First-principles data

- trigonal Y₂O₂CN₂(0001) slab in P-3m1, no. 164, terminated by O over Y: DFT-r2SCAN surface energy 1.01 J m-2
- rhombohedral RhBO₃(0001) slab in R-3c, no. 167, terminated by a half-occupied layer of Rh over BO₃: DFT-r2SCAN surface energy 1.98 J m-2
- VAuAl in P4/nmm, (101) surface, ending in Au over V: DFT-r2SCAN surface energy 1.81 J m-2
- orthorhombic LiNO₃·3H₂O(110) slab in Cmcm, no. 63, terminated by a half-occupied layer of Li over 2 O: r²SCAN+rVV10 surface energy 0.28 J m-2
- rhombohedral Ti₂Se₃(10-10) slab in R-3, no. 148, terminated by Ti₂Se₃ over Ti₂Se₃: DFT-r2SCAN surface energy 0.70 J m-2
- orthorhombic NbSr₂O₃N(001) slab in Cmcm, no. 63, terminated by a half-occupied layer of ON over Sr₂NbO₂: DFT-r2SCAN surface energy 1.14 J m-2
- tetragonal CuZrGe₂(001) slab in P4/nmm, no. 129, terminated by a half-occupied layer of Ge over Zr: DFT-r2SCAN surface energy 1.48 J m-2
- Sr5As4 in Cmce, (100) surface, ending in As over 2 Sr: r²SCAN+rVV10 surface energy 0.82 J m-2
- tetragonal Ni₂YP₂(001) slab in I4/mmm, no. 139, terminated by a half-occupied layer of Y over P: DFT-r2SCAN surface energy 1.45 J m-2
- tetragonal Ga₂CoMn(102) slab in P4/mmm, no. 123, terminated by Ga over MnCo: DFT-r2SCAN surface energy 1.30 J m-2
- La2NiIrO6 in P21/c, (010) surface, ending in 2 O over La: DFT-r2SCAN surface energy 1.40 J m-2
- Ag2NiO2 in C2/m, (11-2) surface, ending in AgO over Ni: DFT-r2SCAN surface energy 0.79 J m-2